Calculated properties

Formula  Symmetry  System  Functional  Remark  Result
Ga2ZnNi3  P6/mmm  C_{i}  DFT (r2SCAN)  -  Eb of one added C atom -2.64 eV; volume change on inserting one C atom 8.0 Å^3; net cell magnetic moment change ΔM for one added C atom 0.00 μB
ScHf5Pd16Si7  I4mm  interstitial C  DFT-LDA  -  Eb of one added C atom 1.56 eV; volume change on inserting one C atom -0.3 Å^3; net cell magnetic moment change ΔM for one added C atom 0.00 μB
Zr6Pd16Ga7  Fm-3m  interstitial C  DFT (r2SCAN)  -  Eb of one added C atom 1.52 eV; volume change on inserting one C atom -1.4 Å^3; net cell magnetic moment change ΔM for one added C atom 0.00 μB
Ni16La7  I-42m  C_{i}  DFT (r2SCAN)  -  Eb of one added C atom 0.41 eV; volume change on inserting one C atom 13.8 Å^3; net cell magnetic moment change ΔM for one added C atom 0.00 μB
Pt9Ni3Mg4  Pm-3m  C_{i}  DFT (r2SCAN)  -  Eb of one added C atom 1.29 eV; volume change on inserting one C atom 2.5 Å^3; net cell magnetic moment change ΔM for one added C atom -3.14 μB
Zn3Ni9MgTb2B3  P6/mmm  C_{i}  DFT (r2SCAN)  in a cell of 36 atoms  Eb of one added C atom -2.30 eV; volume change on inserting one C atom 10.1 Å^3
Co3UB2  P6/mmm  C_{i}  DFT (r2SCAN)  -  Eb of one added C atom -1.49 eV; volume change on inserting one C atom 7.7 Å^3; net cell magnetic moment change ΔM for one added C atom 0.21 μB
In4Pd25Mo3  Fm-3m  C_{i}  DFT (r2SCAN)  -  Eb of one added C atom 0.60 eV; volume change on inserting one C atom 4.5 Å^3; net cell magnetic moment change ΔM for one added C atom -0.75 μB